We ran PBEsol on Ag5In3Sb4 (Pmm2) (-1.6% biaxial strain in the (001) plane) and found that its a-axis lattice constant is 4.050 Å, its cell length b is 4.075 Å, its unit-cell edge length c is 16.38 Å, its crystal density is 8.421 g/cm^3, its mean distance to the closest neighbouring atom is 2.927 Å and its minimum first-shell coordination distance d_min of Ag is 2.873 Å.